a-InGaO (In:Ga = 1:5), Ga atom (with a share of the trapped electrons; neighbours O at 1.87, 1.88 and 1.91 Å; nearest metal Ga at 2.38 Å; 4.16 Å from the defect) at interstitial H (charge -1; as a hydroxyl; nearest metals Ga at 2.6 Å, Ga at 2.6 Å, Ga at 2.8 Å, Ga at 2.8 Å and In at 3.0 Å) by HSE06 on r²SCAN geometries (remark: such values missed their lab check; a learned potential made the glass; the structure isn't a minimum in HSE06; metals trap two of the electrons, and in HSE06 such forms are almost never as stable as charge +1; includes a lasting rearrangement of the glass; the sign means little, as η is near 1) => quadrupole coupling C_Q of ⁷¹Ga -18.4 MHz, field-gradient asymmetry η 0.88
non-crystalline InGaZnO4 formed by cooling at 3 kelvin per picosecond, Ga atom (bonded to 4 O; 2.89 Å from the defect) at an O vacancy holding one H (charge -1; as H on metal; the missing O was bonded to 1 In, 1 Ga and 1 Zn; nearest metals Ga at 1.6 Å, In at 1.9 Å, Zn at 1.9 Å, Ga at 3.2 Å and In at 3.5 Å) by LAK on r²SCAN geometries (remark: such values missed their lab check; a learned potential made the glass; metals trap two of the electrons, and in HSE06 such forms are almost never as stable as charge +1; includes a lasting rearrangement of the glass) => quadrupole coupling C_Q of ⁷¹Ga 11.1 MHz
a-Ga2O3, Ga atom (bonded to 5 O; 2.81 Å from the defect) at interstitial H (charge -1; as H on metal; nearest metals Ga at 1.7 Å, Ga at 1.9 Å, Ga at 2.8 Å, Ga at 3.2 Å and Ga at 3.3 Å) by HSE06 on r²SCAN geometries (remark: such values missed their lab check; a learned potential made the glass; usually not the lowest form at this charge) => quadrupole coupling C_Q of ⁷¹Ga 19.7 MHz
In-Ga-Zn oxide (amorphous, 1:4:1 metal atomic ratio), Ga atom (bonded to 5 O; to 4 O without the defect; 2.54 Å from the defect) (the lower in coupling of 2 such) at interstitial H (charge -1; as a hydroxyl; nearest metals Ga at 2.4 Å, Zn at 2.4 Å, Ga at 2.5 Å, Ga at 2.5 Å and In at 2.8 Å) by HSE06 on r²SCAN geometries (remark: such values missed their lab check; a learned potential made the glass; metals trap two of the electrons, and in HSE06 such forms are almost never as stable as charge +1) => quadrupole coupling C_Q of ⁷¹Ga -15.4 MHz
amorphous Ga-Zn oxide (Ga:Zn = 5:1), Ga atom (bonded to 4 O; 3.53 Å from the defect) at an O vacancy (charge +2; the missing O was bonded to 2 Ga and 1 Zn; nearest metals Ga at 1.8 Å, Zn at 2.4 Å, Ga at 2.5 Å, Ga at 3.2 Å and Ga at 3.5 Å) by LAK on r²SCAN geometries (remark: such values missed their lab check; a learned potential made the glass) => quadrupole coupling C_Q of ⁷¹Ga 11.2 MHz
a-InGaO (In:Ga = 1:2), Ga atom (bonded to 5 O; 3.16 Å from the defect) at interstitial H (charge -1; as a hydroxyl; nearest metals Ga at 2.4 Å, In at 2.7 Å, Ga at 2.8 Å, Ga at 3.1 Å and Ga at 3.2 Å) by r2SCAN (remark: such values missed their lab check; a learned potential made the glass; metals trap two of the electrons, and in HSE06 such forms are almost never as stable as charge +1; includes a lasting rearrangement of the glass) => quadrupole coupling C_Q of ⁷¹Ga -31.7 MHz, field-gradient asymmetry η 0.55
a-GaZnO (Ga:Zn = 1:2), Ga atom (bonded to 4 O at 1.81 to 1.92 Å), defect-free, quenched sample 7 by r2SCAN (remark: such values missed their lab check; a learned potential made the glass) => quadrupole coupling C_Q of ⁷¹Ga -17.7 MHz, field-gradient asymmetry η 0.53
In-Ga-Zn oxide (amorphous, 3:2:1 metal atomic ratio), Ga atom (bonded to 4 O at 1.83 to 1.92 Å), defect-free, quenched sample 5 by r2SCAN (remark: such values missed their lab check; a learned potential made the glass) => quadrupole coupling C_Q of ⁷¹Ga 16.6 MHz, field-gradient asymmetry η 0.54